At the rev-vdW-DF2 level, the band of the antisymmetric C-H stretch of CH3 bonded to C (2 modes per cell) at the reacting site after the step O-H* + Si(nPr)(OMe)3 → O-Si(nPr)(OMe)2* + MeOH on α-cristobalite SiO<sub>2</sub>(101) with a single-silanol density of 4.9 nm⁻² (computational cell 1.6 nm² in area) (remark: not checked against measurements; the product may have lower forms) shows an infrared intensity per cell for polarization perpendicular to the surface of 19 km/mol.